DFT results

hydroxylated monoclinic HfO2(-111), with 2.3 terminal OH and 2.3 bridging OH per nm², surface Hf atom (bonded to 6 O, and to Cl of the adsorbate; 1.9 Å below the adsorbate-free surface's top heavy atom; one of 2 alike) beside intact adsorbed PCl3, coverage 0.76 per nm² by HSE06 ΔSCF on r²SCAN+rVV10 geometries (remark: its lab check passed, but had no case like this; its calibration, in a metal, may not carry over; at best metastable, as a reacted form is lower; less sure for a transition metal in a compound) => binding energy Eb of the hafnium 4f7/2 level with respect to the vacuum level of the surface without adsorbates (calibrated to one measured line) 21.48 eV